First-principles data

| Crystal | Space group | System | Theory | Remark | Result |
|---|---|---|---|---|---|
| Mo2RhNi | Pmmm | neutral Ni-on-Mo antisite, 32-atom cell | r2SCAN+rVV10 | - | mean density of states in a window of roughly ±0.4 eV centred on E_F 0.830 states/eV per atom |
| HfCo2Ga | P4/mmm | - | vdW-DF3-opt2 | doubtful: the average over energy may be far from the value at the Fermi level itself, and can even change the other way | mean density of states in a window of roughly ±0.4 eV centred on E_F 0.735 states/eV per atom |
| Co6BSnPb | F-43m | - | LDA | - | mean density of states in a window of roughly ±0.4 eV centred on E_F 1.443 states/eV per atom; degree of spin polarisation around E_F -41.36 %; highest spin magnetic moment among all atomic sites 0.541 μ_B |
| Pt3Al | Pm-3m | Sn substituting for Al, 1 in 8 | r2SCAN | - | mean density of states in a window of roughly ±0.4 eV centred on E_F 0.560 states/eV per atom |
| W2IrRh | I4/mmm | - | r2SCAN | - | mean density of states in a window of roughly ±0.4 eV centred on E_F 0.455 states/eV per atom |
| SmCoIn5 | P4/mmm | neutral In vacancy (12-fold site), 28-atom cell | PBEsol | not the ground state | mean density of states in a window of roughly ±0.4 eV centred on E_F 1.588 states/eV per atom; degree of spin polarisation around E_F 65.80 %; total spin moment per cell 22.96 μ_B; highest spin magnetic moment among all atomic sites 5.605 μ_B |
| MgZrRh | P4/nmm | - | PBEsol | - | mean density of states in a window of roughly ±0.4 eV centred on E_F 0.596 states/eV per atom |
| Ca2La2Ir8As5P3 | Imm2 | - | PBEsol | - | mean density of states in a window of roughly ±0.4 eV centred on E_F 0.478 states/eV per atom |